Simulation summary

At the r2SCAN+rVV10 level, a surface In atom (bonded to 3 P, and to Ru of the adsorbate; 0.2 Å below the adsorbate-free surface's top heavy atom) beside reacted RuO4 (split into O3Ru (on In and P) and O (on In and P)) on bare InP(110) (coverage 0.68 per nm²) (remark: other products may be lower) shows a shortest In-P bond distance of 2.57 angstrom, a longest In–P bond length of 2.65 angstrom and a surface–adsorbate In–Ru bond length of 2.81 angstrom.